Simulation summary

Calculations on the Pd adatom on Pd-terminated Fe2P-type Pd2Si(10-11) (ideal cut, lowest-energy termination) with r2SCAN meta-GGA (remark: not checked against measurements; the crystal distorts easily, so it may depend on the cell; the path runs obliquely to this direction) yield a magnitude of the saddle's imaginary frequency (along [010]) of 0.7 THz.
With r2SCAN meta-GGA, we obtain for the Si adatom on Si-terminated fluorite CoSi2(311) (bulk-terminated, minimum-surface-energy termination) (remark: not checked against measurements; this ideal face wouldn't be stable in equilibrium) a magnitude of the saddle's imaginary frequency (along [0-11]) of 1.1 THz.